| formula | space group | case | theory | remark | defect formation energy [eV] |
|---|---|---|---|---|---|
| TiSc4As5 | I4/m | neutral missing As atom (VAs) (next to 5 Sc and 1 Ti), 40-site supercell, all Δμ = 0 relative to the elemental phases | LDA | doubtful: it includes the strain energy of another functional's geometry | 3.5 |
| Ni2IrHf5 | Fmmm | neutral B interstitial defect (B(i)), 32-site supercell, all Δμ = 0 relative to the elemental phases | LDA | doubtful: it includes the strain energy of another functional's geometry | -0.3 |
| Si2GeSn | P-3m1 | neutral missing Si atom (VSi) (next to 3 Ge and 1 Si), 32-site supercell, all Δμ = 0 relative to the elemental phases | PBEsol | - | 2.3 |
| SnSi3CGe3 | Pmm2 | neutral missing C atom (VC), 32-site supercell, all Δμ = 0 relative to the elemental phases | r2SCAN | - | 0.7 |
| Mo3Ni2O8 | P6_3mc | neutral missing O atom (VO) (next to 3 Mo), 26-site supercell, all Δμ = 0 relative to the elemental phases | HSE06 | - | 4.6 |
| W7Nb | R-3m | neutral missing Nb atom (VNb), 32-atom simulation cell, Nb-rich chemical potentials | PBEsol | - | 4.0 |
| HfNiP2 | P4/nmm | neutral C interstitial defect (C(i)), 32-site supercell, all Δμ = 0 relative to the elemental phases | PBEsol | - | 3.4 |
| CsCl-type CaPd | Pm-3m | neutral Ca vacancy, 32-atom cell, Ca-rich | r2SCAN | doubtful | 2.8 |
| Mg3ZrIr4 | Im-3m | neutral Zr vacancy, 32-atom cell, from the pure elements | mBEEF | doubtful: it includes the strain energy of another functional's geometry | 6.4 |
| Zn6Pt5Rh | P2/m | neutral missing Zn atom (VZn) (next to 7 Pt, 1 Rh and 4 Zn), 24-site supercell, all Δμ = 0 relative to the elemental phases | TM | doubtful: it includes the strain energy of another functional's geometry | 2.5 |
| Al8Hf3Sc | P3m1 | neutral missing Hf atom (VHf) (next to 12 Al, 1 Hf and 3 Sc), 36-site supercell, all Δμ = 0 relative to the elemental phases | optB88-vdW | doubtful: it includes the strain energy of another functional's geometry | 2.1 |
| Ti3Nb2C5 | R-3m | neutral missing C atom (VC) (site 1 of 3), 40-site supercell, all Δμ = 0 relative to the elemental phases | MACE-MPA-0 (machine-learned potential) | - | 0.6 |
| Cd3Mg3S4Te2 | Cm | neutral missing Te atom (VTe) (next to 3 Cd and 1 Mg), 36-site supercell, all Δμ = 0 relative to the elemental phases | MS0 | doubtful: it includes the strain energy of another functional's geometry | 1.7 |
| ZnTi4N2 | Cmcm | neutral C interstitial defect (C(i)), 42-site supercell, all Δμ = 0 relative to the elemental phases | PBEsol | - | 1.2 |
| Ga3AuSc4 | P4/mmm | neutral Sc-on-Ga antisite (ScGa) (site 1 of 2), 32-site supercell, all Δμ = 0 relative to the elemental phases | r2SCAN+rVV10 | doubtful | 1.2 |
| Ga3Au4La2Sb | P-4m2 | neutral Ga-on-La antisite (GaLa), 30-site supercell, all Δμ = 0 relative to the elemental phases | vdW-DF2 | doubtful: it includes the strain energy of another functional's geometry | 3.1 |